Simulation summary

Calculations on interstitial O atom in the vicinity of the a-HfO2/a-SiO2 interface (3.4 Å deep in the amorphous HfO2 measured from interface #2, number of bonds: 2 to O for charge +2 e, 4 to Hf for charge -2 e) with r2SCAN (remark: one site in one model; a metastable level in HSE06; the same calculation in HSE06 missed its lab check) yield a (0/-1) charge transition level above the VBM of amorphous HfO2 of 1.70 eV.